Computed values

Crystal; Symmetry; System; Theory; Remark; Result
chalcopyrite TlCuSe2; -; +1.5% biaxial strain in the (001) plane; DFT (PBEsol); -; "strain energy 1.773 meV atom⁻¹; mean in-plane normal stress in the tension-positive convention 0.782 GPa"
Ba4Nb2O9; P63/m; +0.8% biaxial strain in the (0001) plane; PET-MAD-S 1.6 (machine-learned potential); -; "strain energy 1.007 meV atom⁻¹; mean in-plane normal stress in the tension-positive convention 1.144 GPa"
monoclinic Mo5ZrN6; C2/m; +3% biaxial strain in the (010) plane; DFT (PBEsol); doubtful; strain energy 39.30 meV atom⁻¹
Hg2Zn2S3Te; P3m1; +6.75% shear strain between [1-100] and [0001]; r2SCAN meta-GGA; -; "strain energy 5.466 meV atom⁻¹; shear stress τ 1.083 GPa"
tetragonal NbHfSr2O6; I4/m; -2.25% biaxial strain in the (100) plane, other dimensions held; PET-OMat-S (machine-learned potential); -; "strain energy 17.66 meV atom⁻¹; mean in-plane normal stress in the tension-positive convention -9.636 GPa"
2H-Au; -; +1% biaxial strain in the (11-20) plane, other dimensions held; SevenNet-l3i5 (machine-learned potential); -; "strain energy 3.023 meV atom⁻¹; mean in-plane normal stress in the tension-positive convention 2.590 GPa"
monoclinic ordered NbAs0.375P0.625; Cm; +3% biaxial strain in the (001) plane; PET-OMat-S (machine-learned potential); -; "strain energy 24.55 meV atom⁻¹; mean in-plane normal stress in the tension-positive convention 7.501 GPa"
Pt2NiCuAl5; P3m1; +0.75% uniaxial strain along [0001]; DFT (PBEsol); doubtful; strain energy 0.106 meV atom⁻¹
HfTi3Si4; Pm; -4.5% biaxial strain in the (001) plane, other dimensions held; PET-MAD-S 1.6 (machine-learned potential); -; "strain energy 75.34 meV atom⁻¹; mean in-plane normal stress in the tension-positive convention -19.42 GPa"
Co3Ni4Cu3; P3m1; -1% biaxial strain in the (0001) plane; EAM (force field); -; "strain energy 2.551 meV atom⁻¹; mean in-plane normal stress in the tension-positive convention -3.711 GPa"
rhombohedral ordered Mg0.2Zn0.8O; R3m; +4.5% biaxial strain in the (0001) plane, other dimensions held; MACE-MPA-0+D3(BJ) (machine-learned potential); -; "strain energy 43.14 meV atom⁻¹; mean in-plane normal stress in the tension-positive convention 11.37 GPa"
orthorhombic Ag3LiO2; Ibam; +2.25% biaxial strain in the (001) plane; DFT (PBEsol); -; "strain energy 5.153 meV atom⁻¹; mean in-plane normal stress in the tension-positive convention 2.856 GPa"
cuprite Cu2O; -; +1.5% shear strain between [001] and [110]; PET-OMat-S (machine-learned potential); -; "strain energy 0.005 meV atom⁻¹; shear stress τ 0.044 GPa"
SnZrHfS6; -; two-dimensional crystal, -1.2% biaxial strain in its plane; DFT (PBE); -; "strain energy 3.224 meV atom⁻¹; mean normal membrane stress (tension positive) -1.065 N/m"
hexagonal Pt5La; P6/mmm; +3% biaxial strain in the (0001) plane, other dimensions held; DFT (PBE); -; "strain energy 39.54 meV atom⁻¹; mean in-plane normal stress in the tension-positive convention 9.954 GPa"
orthorhombic SnTiBa2O6; Amm2; -1% uniaxial strain along [001]; rigid-ion Morse (force field); doubtful; "strain energy 1.013 meV atom⁻¹; uniaxial normal stress (compression negative) -2.433 GPa"
monoclinic NbTi2N3; C2/m; +1.2% shear strain between [010] and [100]; PET-MAD-S 1.6 (machine-learned potential); -; "strain energy 0.559 meV atom⁻¹; shear stress τ 1.543 GPa"
tetragonal ordered Cd0.5Zn0.5O; P-4m2; +1.5% uniaxial strain along [100], other dimensions held; DFT (PBE); -; "strain energy 1.127 meV atom⁻¹; uniaxial normal stress (compression negative) 2.291 GPa"
orthorhombic ordered Sn0.5Si0.5O2; Cmmm; +1% uniaxial strain along [001], other dimensions held; DFT (PBEsol); -; "strain energy 1.396 meV atom⁻¹; uniaxial normal stress (compression negative) 4.790 GPa"
rhombohedral ZnSnS2; R3m; +1.2% biaxial strain in the (0001) plane; DFT-LDA; -; "strain energy 2.312 meV atom⁻¹; mean in-plane normal stress in the tension-positive convention 1.374 GPa"
rhombohedral Sn2ZnCdO6; R3; -1.5% uniaxial strain along [11-20]; DFT (PBEsol); -; "strain energy 1.645 meV atom⁻¹; uniaxial normal stress (compression negative) -2.641 GPa"
GeSb2SeTe3; -; two-dimensional crystal, -1% uniaxial strain along a shortest lattice vector; DFT (PBEsol); -; "strain energy 0.761 meV atom⁻¹; uniaxial stress (tension positive) -0.980 N/m"
HfTi3O8; P2/m; +1.2% biaxial strain in the (001) plane; DFT (PBE); -; "strain energy 2.996 meV atom⁻¹; mean in-plane normal stress in the tension-positive convention 3.720 GPa"
BaSrTi2O6; Fm-3m; -0.75% biaxial strain in the (001) plane; rigid-ion Morse (force field); -; "strain energy 1.030 meV atom⁻¹; mean in-plane normal stress in the tension-positive convention -1.786 GPa"